crystal & symmetry & theory & remark & result \\
\hline
Ag(XeF2)2(PF6) & I4/mcm & r2SCAN+rVV10 & - & energy of formation -1.74 eV per atom \\
Ca2N2I & C2/c & r2SCAN & - & distance to the next valence band of its spin 0.15 eV \\
ZnIn2Ga9 & P4/mmm & r2SCAN & - & mean Bader basin volume (Zn) 14.9 Å³; mean Bader basin volume (In) 24.1 Å³; mean Bader basin volume (Ga) 18.9 Å³ \\
SmMg2H7 & P41212 & GW (G0W0 from r2SCAN) & 4f levels left out & theoretical least direct gap 4.39 eV; quasiparticle weight at valence top 0.78; quasiparticle weight at conduction bottom 0.81 \\